Simulation summary

According to PBE0, monoclinic ZnMgBe2Ge4N8 [#6] (remark: doubtful: it includes the strain energy of another functional's geometry) has an E_mix (ref. BeZnGe2N4 and BeMgGe2N4, both Ama2) of 0.095 meV/atom.